compound  space group  case  theory  result
rhombohedral NaN3  -  R-3m symmetry prior to optimization  DFT (r2SCAN)  calculated smallest direct gap 4.871 eV
ScAlN2  P4/nmm, #129  -  RS-DDH  calculated band gap 1.28 eV
LaGa6Al  P4/mmm  -  WC  formation energy -0.32 eV per atom
TaNb4Mo  Cmmm  +2% uniaxial strain along [100], other dimensions held  DFT (r2SCAN)  lowest optical phonon at the zone centre (negative if imaginary) 111.6 cm⁻¹